## 2-atom iridium nucleus on the clean α-Al2O3(0001) surface, unreacted with the surface
rev-vdW-DF2 results
remark: the same calculation in r2SCAN+rVV10 missed its lab check; the heaped form may be barely stable, or a saddle; the flat form isn't level
energy of the heaped or upright form less the flat-lying form: 0.66 eV

## a 3-atom Sb cluster on monolayer h-BN, unreacted with the surface
rev-vdW-DF2 results
remark: the same calculation in r2SCAN+rVV10 missed its lab check
energy of the heaped or upright form less the flat-lying form: 0.13 eV

## a 6-atom Au cluster on Ag(111), unreacted with the surface
DFT-PBEsol results
remark: the same calculation in r2SCAN+rVV10 missed its lab check; a larger cell may hold a lower, longer shape
energy of the heaped or upright form less the flat-lying form: 0.36 eV

## Ru_5 cluster adsorbed on a freestanding MoS2 monolayer with a top-side S vacancy concentration of 1/16, unreacted with the surface
r2SCAN+rVV10 results
remark: this method missed its lab check
energy of the heaped or upright form less the flat-lying form: -1.31 eV

## cluster of 6 Ru atoms on the clean rutile TiO2(110) surface, unreacted with the surface
HSE06+D3(BJ)//r2SCAN+rVV10 results
remark: the same calculation in r2SCAN+rVV10 missed its lab check; the program warned about an electronic state; depends on the slab's thickness; the flat form isn't level
energy of the heaped or upright form less the flat-lying form: -1.55 eV

## Mo_6 cluster supported on a WSe2 monolayer, unreacted with the surface
HSE06+D3(BJ)//r2SCAN+rVV10 results
remark: the same calculation in r2SCAN+rVV10 missed its lab check; the program warned about an electronic state
energy of the heaped or upright form less the flat-lying form: -1.32 eV

## W_5 cluster supported on a WS2 monolayer, unreacted with the surface
DFT-PBEsol results
remark: the same calculation in r2SCAN+rVV10 missed its lab check; rests on an intact structure that is metastable against reacting with the surface
energy of the heaped or upright form less the flat-lying form: -2.56 eV

## rhodium cluster (n = 6) on a bare TiC(100) substrate, unreacted with the surface
RPBE results
remark: the same calculation in r2SCAN+rVV10 missed its lab check; a larger cell may hold a lower, longer shape
energy of the heaped or upright form less the flat-lying form: 0.88 eV

## Mn_5 cluster on the bare TiN(111) surface with Ti as the outermost layer, unreacted with the surface
DFT-PBEsol results
remark: the same calculation in r2SCAN+rVV10 missed its lab check; the slab's magnetism may be an artefact
energy of the heaped or upright form less the flat-lying form: 1.18 eV

## Cu(100)-supported Rh4 cluster, unreacted with the surface
r2SCAN+rVV10 results
remark: this method missed its lab check; a larger cell may hold a lower, longer shape
energy of the heaped or upright form less the flat-lying form: 2.22 eV

## a 6-atom Cu cluster on monolayer MoTe2, unreacted with the surface
HSE06+D3(BJ)//r2SCAN+rVV10 results
remark: the same calculation in r2SCAN+rVV10 missed its lab check
energy of the heaped or upright form less the flat-lying form: -0.11 eV

## a 6-atom Mg cluster on bare cubic TaN(100), distorted, unreacted with the surface
DFT-PBEsol results
remark: the same calculation in r2SCAN+rVV10 missed its lab check; a larger cell may hold a lower, longer shape; the heaped form may be barely stable, or a saddle; a soft, vacancy-free slab, unlike the real crystal
energy of the heaped or upright form less the flat-lying form: 1.03 eV

## copper cluster (n = 5) on a bare RuAl(110) substrate, unreacted with the surface
RPBE results
remark: the same calculation in r2SCAN+rVV10 missed its lab check
energy of the heaped or upright form less the flat-lying form: 0.42 eV

## Ru(0001)-supported Pd4 cluster, unreacted with the surface
DFT-PBEsol results
remark: the same calculation in r2SCAN+rVV10 missed its lab check; a larger cell may hold a lower, longer shape
energy of the heaped or upright form less the flat-lying form: 1.61 eV

## Au 6-mer on Si(111) with a complete CH3 termination of one CH3 on every top Si atom, unreacted with the surface
DFT-PBEsol results
remark: the same calculation in r2SCAN+rVV10 missed its lab check
energy of the heaped or upright form less the flat-lying form: -0.22 eV

## silver cluster (n = 5) on a bare TaC(100) substrate, unreacted with the surface
RPBE results
remark: the same calculation in r2SCAN+rVV10 missed its lab check
energy of the heaped or upright form less the flat-lying form: -0.08 eV

## 6-atom Cu cluster on bare hexagonal La2O3(0001), unreacted with the surface
r2SCAN+rVV10 results
remark: this method missed its lab check
energy of the heaped or upright form less the flat-lying form: 0.14 eV

## Co(0001)-supported Ag3 cluster, unreacted with the surface
r2SCAN+rVV10 results
remark: this method missed its lab check
energy of the heaped or upright form less the flat-lying form: 1.25 eV

## iridium cluster (n = 3) on a bare MgO(100) substrate, unreacted with the surface
r2SCAN+rVV10 results
remark: this method missed its lab check
energy of the heaped or upright form less the flat-lying form: -0.68 eV

## a 6-atom Ni cluster on graphene, unreacted with the surface
r2SCAN+rVV10 results
remark: this method missed its lab check
energy of the heaped or upright form less the flat-lying form: -1.93 eV

## a 6-atom Ir cluster on bare α-MoO3(010), unreacted with the surface
HSE06+D3(BJ)//r2SCAN+rVV10 results
remark: the same calculation in r2SCAN+rVV10 missed its lab check; the program warned about an electronic state; the flat form isn't level
energy of the heaped or upright form less the flat-lying form: 0.10 eV

## W_4 cluster on α-cristobalite SiO2(101) with 4.9 single silanols per nm², unreacted with the surface
r2SCAN+rVV10 results
remark: this method missed its lab check; may include a change of the surface itself; rests on an intact structure that is metastable against reacting with the surface
energy of the heaped or upright form less the flat-lying form: 0.24 eV

## Mo(110)-supported Sn6 cluster, unreacted with the surface
DFT-PBEsol results
remark: the same calculation in r2SCAN+rVV10 missed its lab check; a larger cell may hold a lower, longer shape
energy of the heaped or upright form less the flat-lying form: 1.19 eV

## cobalt cluster (n = 5) on a bare GaN(10-10) substrate, unreacted with the surface
DFT-PBEsol results
remark: the same calculation in r2SCAN+rVV10 missed its lab check; its magnetic state differs between methods
energy of the heaped or upright form less the flat-lying form: 0.42 eV